palladium silicide (Pd2Si) (I4/mmm, #139), neutral native silicon interstitial (Si_i), 24-atom supercell at +1.5% equibiaxial strain parallel to (001), Si-rich growth conditions; rev-vdW-DF2 (remark: doubtful: it includes the strain energy of another functional's geometry); energy of formation 1.8 eV
Cs2ZrPAs (Immm), (100) surface, 10.4 Å film; LDA; average DOS within approximately ±0.2 eV of the Fermi level 0.843 states/eV per atom
RhCuAl4 (I422, #97), rhodium-site gold (Au_Rh), sublattice concentration 1/4; GGA-PBE; a 6.100 Å; c lattice constant 5.019 Å; mean dopant–neighbour distance over the 10 closest atoms 2.658 Å; atomic volume change ΔΩ/Ω0 1.627 %
MgIn3 (Pm-3m), Li substituting for Mg, 1 in 8; GGA-PBE (remark: doubtful); average DOS within approximately ±0.4 eV of the Fermi level 0.429 states/eV per atom